Calculated properties

## cubic double perovskite Sr2CrNbO6, AFM stacking of FM (001) layers
r2SCAN+SOC results
largest spin moment on one atom: 2.719 μB
largest orbital moment on one atom, in size: 0.026 μB
energy relative to the ferromagnetic start: -37.09 meV per Cr atom

## Ba2FePbO6 (space group Fm-3m), at a pressure of 6 GPa
HSE12s results
remark: not the ground state
largest spin moment on one atom: 3.884 μB

## Mg6MnO8 (space group Fm-3m), +1% uniaxial strain along [001]
BEEF-vdW results
largest spin moment on one atom: 2.819 μB
energy relative to the unstrained cell: 0.562 meV/atom
uniaxial stress, positive in tension: 1.980 GPa

## Ti2Si2CrC5 (space group P3m1)
r²SCAN results
largest spin moment on one atom: 2.207 μB
median energy of the optical transitions: 1.802 eV